Simulation summary

Compound  System  Functional  Remark  Result
Si-Ge bond-breaking step in wet etching of SiGe (modeled by the SiH(GeH₃)(OH)-GeH₃ cluster) by liquid water  3 further explicit waters, in pure water, direct path with no adduct  PBE0-D3(BJ)/SMD//B3LYP-D4  this method missed its lab check  Gibbs energy of the reactant complex relative to the separated reactants (25 °C) 7.3 kJ/mol; Gibbs energy of the first transition state relative to the separated reactants (Si-O forms, Si-Ge breaks and H transfer, 25 °C) 81.9 kJ/mol; Gibbs energy of the intermediate relative to the separated reactants (with the bond broken and a new group on the center, 25 °C) 64.6 kJ/mol; Gibbs energy of the product complex relative to the separated reactants (25 °C) -55.1 kJ/mol
C2 adsorbed on the Ru(101̄5) surface precovered with 14.8 × 10^14 O atoms/cm²  1.35 nm² cell  rev-vdW-DF2  the layer rearranges into a higher form than its reference, and a lower one may exist; the search may have missed a lower arrangement of the layer  shortest bond from adsorbate C to surface Ru 1.94 Å; C-C bond length within the adsorbate 1.35 Å
V_O defect in the interface region of a-Al₂O₃ on a-SiO₂  3.1 Å into the amorphous SiO2 from interface 1, at a site bonded to 2 Si, Fermi level at the VBM of amorphous Al2O3, against O2 molecules  HISS  one site in one model; not checked against measurements  formation energy (charge 0) 5.59 eV
Si(100)-(2×1) with two F atoms per dimer, one at each end  surface Si atom (bonded to F and 2 Si, and to O of the adsorbate; 1.4 Å below the adsorbate-free surface's top heavy atom) beside reacted acetic acid (inserted into a surface Si-Si bond), coverage 0.85 per nm²  HSE06 ΔSCF on r²SCAN+rVV10 geometries  other products may be lower  core-level Si 2p3/2 binding energy (from the vacuum level of the adsorbate-free surface, calibrated to one measured line) 107.54 eV; core-level Si 2p3/2 binding-energy shift (relative to the substrate's own line) 1.82 eV
a free-standing (111) film of 5 cation layers cut from polar orthorhombic (Pca21) HfO2  polar axis c, with 1 × (OH⁻ added on the positive face and H⁺ added on the negative face) per 45 Å² cell  PBEsol on r²SCAN+rVV10 geometries  not checked against measurements  surface energy (mean of both faces, relative to the crystal and free H2O at 0 K) 1.0 J/m²; energy relative to the bulk monoclinic (P21/c) phase and free H2O at 0 K 340.1 meV per cation; energy of the crystal that it was cut from relative to the bulk monoclinic (P21/c) phase 60.0 meV per cation; energy change from the bare film (per pair of charges put on the faces, taking up H2O, negative if favorable) -2.371 eV
CH₃OH_ads → CH₂OH_ads + H_ads on aluminum-terminated Al₃Ti(110)  -  optB88-vdW//rev-vdW-DF2  not checked against measurements  reaction energy (each species adsorbed separately) 0.32 eV
low-density a-InGaZnO₄ (ρ = 5.53 g/cm³)  Zn atom (bonded to 4 O; 3.03 Å from the defect) at an O vacancy holding one H (charge -1; as H on metal; the missing O was bonded to 1 In, 2 Ga and 1 Zn; nearest metals Ga at 1.8 Å, In at 2.5 Å, Ga at 2.5 Å, Zn at 2.7 Å and Zn at 2.9 Å)  LAK on r²SCAN geometries  such values missed their lab check; a learned potential made the glass; it may ionize in a larger cell; metals trap two of the electrons, and in HSE06 such forms are almost never as stable as charge +1; includes a lasting rearrangement of the glass  quadrupole coupling C_Q of ⁶⁷Zn -22.5 MHz
Al(dmap)(CH3)2 adsorbed on Ni(111)  dmap: 1-dimethylamino-2-propoxide  rev-vdW-DF2  this method missed its lab check on binding energies  harmonic free energy of adsorption at 10 Pa (200 °C) 0.17 eV; harmonic free energy of adsorption at 10 Pa (300 °C) 0.45 eV; harmonic free energy of adsorption at 10 Pa (400 °C) 0.73 eV